Relaxed structures from a DFT study of Li on Ga's site next to Sn on Ga's site in GaN (P63mc)

They can include metastable forms, forms that only their symmetry keeps from distorting, and reference structures, such as a clean host or a free molecule. Many lattices were held, and may come from another functional. Learned potentials proposed many of the starting structures, and made any amorphous part.

A supercell with the defect (76 Ga, 1 Li, 78 N and 1 Sn atoms, charge -1), relaxed in r2SCAN:
156
Lattice="11.1438 -2.7574 5.1846 -1.592 -8.2721 10.3692 6.3679 -5.5148 -10.3692" pbc="T T T"
N 7.959 -6.437 -8.42
Ga 6.365 -7.356 -7.77
N 9.542 -7.356 -5.821
N 12.712 -7.359 -5.827
N 6.365 -7.344 -5.834
N 4.772 -4.596 -5.813
Ga 9.541 -9.198 -5.173
Ga 4.775 -6.444 -5.173
Ga 7.95 -6.442 -5.168
Ga 11.127 -6.436 -5.18
Ga 6.366 -9.189 -5.139
N 6.446 -9.147 -3.256
N 9.577 -9.197 -3.225
N 12.745 -9.192 -3.233
N 15.919 -9.193 -3.24
N 4.778 -6.43 -3.228
N 7.969 -6.41 -3.224
N 11.143 -6.433 -3.229
N 3.191 -3.682 -3.228
N 6.369 -3.672 -3.232
Li 4.777 -10.07 -2.647
Ga 7.931 -10.093 -2.607
Ga 11.152 -10.111 -2.587
Ga 14.329 -10.118 -2.586
Ga 6.368 -7.385 -2.605
Ga 9.542 -7.359 -2.596
Ga 12.729 -7.356 -2.59
Ga 15.893 -7.37 -2.568
Ga 4.781 -4.606 -2.595
Ga 7.962 -4.589 -2.591
N 6.454 -12.918 -0.673
N 7.967 -10.111 -0.635
N 11.153 -10.112 -0.634
N 14.332 -10.105 -0.649
N 4.776 -9.985 -0.603
N 9.554 -7.351 -0.639
N 12.736 -7.352 -0.639
N 3.174 -7.322 -0.639
N 6.378 -7.325 -0.639
N 4.781 -4.593 -0.64
N 7.964 -4.586 -0.639
N 11.145 -4.595 -0.641
N 3.2 -1.851 -0.641
Sn 4.775 -11.903 -0.072
Ga 11.166 -11.952 0.009
Ga 8.01 -11.94 -0.001
Ga 14.335 -11.949 0.047
Ga 6.38 -9.156 -0.013
Ga 9.558 -9.191 -0.002
Ga 12.747 -9.195 0.012
Ga 4.777 -6.433 -0.006
Ga 7.963 -6.424 -0.005
Ga 11.144 -6.434 0
Ga 14.324 -6.434 0.007
Ga 3.191 -3.686 -0.002
Ga 6.371 -3.676 0
Ga 1.612 -0.96 0
N 14.252 -11.903 1.93
N 1.585 -6.429 1.949
N 3.18 -3.678 1.949
N 9.532 -3.704 1.948
N 9.542 -14.708 1.955
N 4.771 -11.96 2.018
N 7.951 -11.95 1.953
N 11.121 -11.953 1.959
N 3.17 -9.184 1.963
N 6.377 -9.188 1.963
N 9.553 -9.191 1.953
N 12.729 -9.168 1.958
N 4.772 -6.435 1.953
N 7.956 -6.44 1.951
N 11.141 -6.429 1.952
N 6.359 -3.679 1.953
Ga 6.386 -12.884 2.617
Ga 9.55 -12.868 2.595
Ga 12.767 -12.849 2.577
Ga 4.774 -10.078 2.599
Ga 7.964 -10.107 2.593
Ga 11.153 -10.113 2.584
Ga 14.329 -10.14 2.58
Ga 6.367 -7.352 2.591
Ga 9.552 -7.352 2.586
Ga 3.174 -7.347 2.592
Ga 12.734 -7.347 2.592
Ga 1.585 -4.593 2.595
Ga 4.769 -4.598 2.592
Ga 7.949 -4.605 2.586
Ga 11.142 -4.588 2.58
Ga 3.183 -1.846 2.597
Ga 6.364 -1.837 2.586
N 14.24 -15.674 4.511
N 9.546 -12.869 4.55
N 12.73 -12.867 4.549
N 1.594 -10.113 4.546
N 4.777 -10.109 4.549
N 7.962 -10.111 4.547
N 11.142 -10.108 4.543
N 3.186 -7.352 4.545
N 6.365 -7.356 4.546
N 9.551 -7.352 4.541
N 12.732 -7.34 4.546
N 1.594 -4.596 4.533
N 4.77 -4.597 4.543
N 7.943 -4.611 4.541
N 11.142 -4.59 4.541
N 6.372 -12.869 4.557
Ga 12.685 -14.696 5.182
Ga 4.776 -11.949 5.187
Ga 7.961 -11.945 5.195
Ga 11.142 -11.946 5.183
Ga 14.317 -11.912 5.171
Ga 3.182 -9.188 5.185
Ga 6.371 -9.192 5.187
Ga 9.554 -9.19 5.187
Ga 12.731 -9.181 5.18
Ga 1.591 -6.426 5.181
Ga 4.774 -6.435 5.185
Ga 7.955 -6.445 5.187
Ga 11.14 -6.435 5.184
Ga 6.357 -3.683 5.187
Ga 9.529 -3.716 5.182
N 12.733 -14.706 7.136
N 7.964 -11.938 7.143
N 11.14 -11.946 7.138
N 3.191 -9.191 7.138
N 6.372 -9.192 7.136
N 9.554 -9.185 7.135
N 1.61 -6.435 7.131
N 4.786 -6.434 7.135
N 7.964 -6.436 7.134
N 11.14 -6.431 7.132
Ga 0.002 -7.355 7.71
Ga 9.549 -12.866 7.777
Ga 12.731 -12.863 7.779
Ga 1.605 -10.119 7.773
Ga 4.781 -10.109 7.776
Ga 7.967 -10.101 7.787
Ga 11.139 -10.105 7.784
Ga 6.374 -7.353 7.78
Ga 9.552 -7.352 7.798
Ga 3.191 -7.347 7.772
N 4.778 -10.112 9.728
N 7.964 -10.103 9.732
N 11.146 -10.109 9.731
N 3.207 -7.358 9.727
N 6.374 -7.355 9.718
N 9.556 -7.35 9.733
Ga 7.963 -11.94 10.366
Ga 11.144 -11.946 10.368
Ga 3.192 -9.193 10.371
Ga 6.37 -9.184 10.365
Ga 9.556 -9.174 10.431
N 11.163 -11.98 12.317
N 9.552 -9.272 12.34
N 6.349 -9.192 12.316
Ga 7.958 -10.111 12.895
